Calculated properties

According to derived from the RPA on a second structure type (on r²SCAN's orbitals), KBaSb [F-43m] (type: ZrBeSi) has an absolute RPA energy difference from the ZrBeSi-type form of 54 meV per atom.